DFT results

Within r2SCAN, an O vacancy (charge +1; the missing O was bonded to 2 In and 2 Zn; nearest metals Zn at 1.8 Å, In at 2.0 Å, Zn at 2.1 Å, In at 2.4 Å and Ga at 3.4 Å) in a-InGaZnO4 cooled at a rate of 270 × 10¹² K/s (remark: not checked against measurements; a learned potential made the glass; it may ionize in a larger cell; this form is never the stable one in HSE06) is found to have a standard deviation of the full EPR spectrum due to In, Ga and H hyperfine splittings of 235.9 mT, an RMS field spread σ_B of the whole In, Ga and H EPR hyperfine pattern about its center of gravity (largest single-nucleus contribution excluded) of 39.8 mT and a spin PR (fraction of the ~170-atom supercell) of 0.092.